DFT results

Calculations on TaN [P-6m2] (WC-type phase, under pure shear stress on (11-22) along [11-2-3]) with r²SCAN (remark: not checked against measurements) yield an engineering shear strain γ_m corresponding to the stress maximum of 24.5 %.